Simulation summary

[PET-OMAD-S (machine-learned potential)] GaAl2B2P5 in Imm2: elastic Debye temperature = 579.4 K